Computed values

Task: estimate the r2SCAN result for monoclinic WTeO$_{6}$ in P2$_{1}$/c, No. 14.
Answer: magnetic moment per atom 0.00 μB per atom

Task: estimate the r2SCAN+rVV10 result for TlBa2YCu2O7 in P4/mmm.
Answer: calculated direct gap E$_{g}$^dir 0.92 eV

Experiment gives Pd2As (P-62m) a superconducting temperature of 1.7 K (Fe2P type (C22), high-temperature phase).
Q: What does anisotropic Eliashberg theory in PBEsol give for Pd2As in P-62m?
A: The superconducting critical temperature T$_{c}$ (anisotropic Migdal–Eliashberg) is 3.2 K.

Task: estimate the r2SCAN result for tetragonal ordered Mg$_{0.5}$Cd$_{0.5}$Pd in P4/mmm, No. 123.
Answer: volumetric mass density 8.91 g cm⁻³, E$_{compound}$ − E$_{competing}$ phases -6 meV per atom, cohesion energy 3.35 eV/atom and total DOS at the Fermi energy 0.25 per eV per atom

Task: estimate the r2SCAN result for orthorhombic KTiO$_{2}$(OH) in Pmma, No. 51.
Answer: volumetric mass density 3.54 g cm⁻³ and cohesion energy 5.04 eV/atom

Q: What does r2SCAN give for Li2Mg2HgCd5 in P4mm?
A: The magnetic moment per atom is 0.00 μB per atom.

Q: What does HSE06 give for orthorhombic MgGeO$_{2}$F$_{2}$ in Cmmm, No. 65?
A: The calculated electronic band gap is 5.52 eV.

Q: What does r2SCAN give for rhombohedral RbIrS$_{2}$ in R$\bar{3}$m, No. 166?
A: The magnetic moment per atom is 0.00 μB per atom.